Calculations on the magnesium yttrium scandium arsenide MgY2ScAs in P4/mmm, No. 123 with DFT (PBEsol) yield a C33 of 137.4 GPa, a C44 of 21.87 GPa, a VRH Poisson's ratio of 0.256, a polycrystalline P-wave velocity of 5.250 km/s, a vt (polycrystal) of 3.005 km/s and a ΘD (elastic) of 323.2 K. Calculations on Mg2SiSe4 in I-42m, No. 121 with DFT (PBEsol) yield a C33 of 31.42 GPa, a C44 of 18.15 GPa, a VRH Poisson's ratio of 0.328, a polycrystalline P-wave velocity of 3.544 km/s, a vt (polycrystal) of 1.794 km/s and a ΘD (elastic) of 200.9 K. Calculations on TiSn2S4Se2 in P-3m1, No. 164 with rVV10 yield a C33 of 36.78 GPa, a C44 of 8.92 GPa and a VRH Poisson's ratio of 0.267. With r²SCAN+rVV10, we obtain for ZrNb2Te6 in P-31m a C33 of 40.26 GPa, a C44 of 17.23 GPa and a VRH Poisson's ratio of 0.211. With DFT (PBEsol), we obtain for HgCd2S3 in I-4m2 a C33 of 72.66 GPa, a C44 of 25.44 GPa, a VRH Poisson's ratio of 0.373, a polycrystalline P-wave velocity of 3.811 km/s, a vt (polycrystal) of 1.714 km/s and a ΘD (elastic) of 196.7 K. Calculations on RbZnAs in P63/mmc with DFT (PBEsol) yield a C33 of 47.23 GPa, a C44 of 15.09 GPa, a VRH Poisson's ratio of 0.221, a polycrystalline P-wave velocity of 3.841 km/s, a vt (polycrystal) of 2.299 km/s and a ΘD (elastic) of 250.4 K. With DFT (PBEsol), we obtain for the Nb-Ni compound NbNi5 in P-62m, No. 189 a C33 of 397.8 GPa, a C44 of 76.00 GPa, a VRH Poisson's ratio of 0.342, a polycrystalline P-wave velocity of 6.045 km/s, a vt (polycrystal) of 2.960 km/s and a ΘD (elastic) of 439.8 K. With DFT (PBEsol), we obtain for the yttrium lithium antimonide Y2LiSb4 in P-4m2, No. 115 a C33 of 77.55 GPa, a C44 of 24.96 GPa, a VRH Poisson's ratio of 0.289, a polycrystalline P-wave velocity of 3.935 km/s, a vt (polycrystal) of 2.142 km/s and a ΘD (elastic) of 244.4 K. Calculations on Sn2AsI in R-3m, No. 166 with DFT (PBEsol) yield a C33 of 58.29 GPa, a C44 of 30.71 GPa, a VRH Poisson's ratio of 0.287, a polycrystalline P-wave velocity of 3.393 km/s, a vt (polycrystal) of 1.856 km/s and a ΘD (elastic) of 196.0 K. Calculations on the Nb-V-Al compound Nb2V3Al in R-3m, No. 166 with DFT (PBEsol) yield a C33 of 333.9 GPa, a C44 of 83.02 GPa, a VRH Poisson's ratio of 0.328, a polycrystalline P-wave velocity of 6.383 km/s, a vt (polycrystal) of 3.228 km/s and a ΘD (elastic) of 438.1 K. Calculations on the Ti-Zr-Zn compound TiZr2Zn3 in P4/mmm, No. 123 with HSE06 hybrid DFT yield a C33 of 151.1 GPa, a C44 of 87.25 GPa, a VRH Poisson's ratio of 0.288, a polycrystalline P-wave velocity of 5.274 km/s, a vt (polycrystal) of 2.879 km/s and a ΘD (elastic) of 368.7 K. Calculations on Hf2CO in I4_1/amd, No. 141 with DFT (PBEsol) yield a C33 of 412.6 GPa, a C44 of 102.1 GPa, a VRH Poisson's ratio of 0.247, a polycrystalline P-wave velocity of 5.596 km/s, a vt (polycrystal) of 3.244 km/s and a ΘD (elastic) of 469.0 K. With r2SCAN meta-GGA, we obtain for Ca3STe2 in P-3m1, No. 164 a C33 of 77.94 GPa, a C44 of 36.66 GPa, a VRH Poisson's ratio of 0.229, a polycrystalline P-wave velocity of 4.713 km/s, a vt (polycrystal) of 2.793 km/s and a ΘD (elastic) of 299.0 K. Calculations on Ga4B3As7 in R3m, No. 160 with DFT (PBEsol) yield a C33 of 212.1 GPa, a C44 of 53.16 GPa, a VRH Poisson's ratio of 0.228, a Vickers hardness HV from an empirical formula of 8.784 GPa, a polycrystalline P-wave velocity of 5.566 km/s and a vt (polycrystal) of 3.305 km/s. With DFT (PBEsol), we obtain for SrMgAu2Si2 in P-3m1 a C33 of 87.64 GPa, a C44 of 33.83 GPa, a VRH Poisson's ratio of 0.283, a polycrystalline P-wave velocity of 4.145 km/s, a vt (polycrystal) of 2.280 km/s and a ΘD (elastic) of 279.6 K. Calculations on Sn2GeSTe2 in P3m1, No. 156 with DFT (PBEsol) yield a C33 of 53.51 GPa, a C44 of 34.18 GPa, a VRH Poisson's ratio of 0.249, a polycrystalline P-wave velocity of 3.570 km/s, a vt (polycrystal) of 2.064 km/s and a ΘD (elastic) of 227.6 K. Calculations on the Lu-Sc compound LuSc4 in I4/mmm, No. 139 with DFT (PBEsol) yield a C33 of 71.92 GPa, a C44 of 36.52 GPa, a maximum phonon frequency at Γ (simulation cell) of 202.3 cm^-1, a VRH Poisson's ratio of 0.286, a polycrystalline P-wave velocity of 4.243 km/s and a vt (polycrystal) of 2.323 km/s. With DFT (PBEsol), we obtain for the Rh-In compound RhIn6 in P4/mmm, No. 123 a C33 of 62.28 GPa, a C44 of 2.55 GPa, a VRH Poisson's ratio of 0.458, a polycrystalline P-wave velocity of 2.896 km/s, a vt (polycrystal) of 0.810 km/s and a ΘD (elastic) of 96.18 K. Calculations on TaSc2Ru3 in P4/mmm with HSE06 hybrid DFT yield a C33 of 347.8 GPa, a C44 of 82.63 GPa, a VRH Poisson's ratio of 0.272, a polycrystalline P-wave velocity of 5.773 km/s, a vt (polycrystal) of 3.230 km/s and a ΘD (elastic) of 424.6 K. Calculations on the W-Pt-Zn compound WPt3Zn2 in P4/mmm, No. 123 with HSE06 hybrid DFT yield a C33 of 291.8 GPa, a C44 of 92.12 GPa, a VRH Poisson's ratio of 0.300, a polycrystalline P-wave velocity of 4.425 km/s, a vt (polycrystal) of 2.364 km/s and a ΘD (elastic) of 321.5 K. Calculations on the barium iridium antimonide BaIr2Sb2 in I4/mmm, No. 139 with DFT (PBEsol) yield a C33 of 80.70 GPa, a C44 of 32.43 GPa, a polarization-averaged intraband plasma energy of 3.835 eV, a Drude ħω_p (ab-plane component) of 3.586 eV, a bare c-axis plasma frequency ωp,c of 4.290 eV and a ρ0λ averaged over transport directions of 17.41 10⁻¹⁶ Ω m². With DFT (PBEsol), we obtain for Nb2GaAl3 in R-3m a C33 of 288.7 GPa, a C44 of 92.73 GPa, a VRH Poisson's ratio of 0.245, a polycrystalline P-wave velocity of 6.697 km/s, a vt (polycrystal) of 3.890 km/s and a ΘD (elastic) of 516.2 K. Calculations on the zinc scandium tin nitride ZnSc2SnN4 in I-4, No. 82 with DFT (PBEsol) yield a C33 of 177.5 GPa, a C44 of 73.86 GPa, a VRH Poisson's ratio of 0.356, a polycrystalline P-wave velocity of 6.461 km/s, a vt (polycrystal) of 3.058 km/s and a ΘD (elastic) of 427.2 K. Calculations on the Ni-Al-Pb compound NiAl4Pb in P4/mmm, No. 123 with DFT (PBEsol) yield a C33 of 50.94 GPa, a C44 of 8.12 GPa, a VRH Poisson's ratio of 0.386, a polycrystalline P-wave velocity of 3.879 km/s, a vt (polycrystal) of 1.673 km/s and a ΘD (elastic) of 210.5 K.